Computed values

Compound	Case	Method	Remark	Bond length Cu-H [Å]	Shortest bond length Cu-Cu [Å]	Longest bond length Cu-Cu [Å]
clean Cu(111)	surface Cu atom (bonded to H and 9 Cu; level with the adsorbate-free surface's top heavy atom; one of 6 alike) beside the adsorbed product of the step SiH3* → SiH2* + H* (earlier: SiH4 dissociates at its bond to H), surface coverage 1.14 nm⁻²	r²SCAN+rVV10	the product may have lower forms	1.72	2.48	2.55